Calculated properties

With hybrid DFT (HSE06), we obtain for triclinic Al$_2$Ga$_2$SeTe$_5$ (P1) a computed band gap of 1.0 eV.

Calculations on tetragonal Cd$_2$SnGeP$_4$ (I-4) with hybrid DFT (HSE06) yield a computed band gap of 1.4 eV.

With DFT (r2SCAN), we obtain for SnGePbSi5 (Cm) a computed band gap of 0.0 eV.

Calculations on the (11-20) rhombohedral CdZn$_4$S$_2$Te$_3$ surface (R3m) (6.2 Å thick film) with hybrid DFT (HSE06) yield a computed band gap of 2.6 eV.

Calculations on orthorhombic Cu$_4$Zn$_2$SiGeS$_8$ (Amm2) with MN12-SX yield a computed band gap of 1.7 eV.

With WC, we obtain for the (010) monoclinic Cs$_2$Al$_2$P$_2$S surface (C2/m) (7.9 Å thick film) a computed band gap of 1.7 eV.

With HISS, we obtain for HfNiPdSn (F-43m) a computed band gap of 0.0 eV.

Calculations on orthorhombic ZnAlGaSe$_2$S$_2$ (P222) with AM05 yield a computed band gap of 1.7 eV.

Calculations on monoclinic Mo$_3$S$_5$Te (Cm) with HISS yield a computed band gap of 1.5 eV.

Calculations on the (001) triclinic ZnVO$_3$ surface (P-1) (5.0 Å thick film) with DFT (PBEsol) (remark: doubtful: the gap is so narrow that the bands may be crossed or inverted) yield a computed band gap of 0.1 eV.

Experimentally, TiIr (phase not stated) has a band gap of 0 eV (a metal, no gap). Calculations on orthorhombic TiIr (Cmcm) with hybrid DFT (HSE06) yield a computed band gap of 0.0 eV.

Calculations on triclinic In$_5$AlAs$_4$P$_2$ (P1) with hybrid DFT (HSE06) yield a computed band gap of 1.2 eV.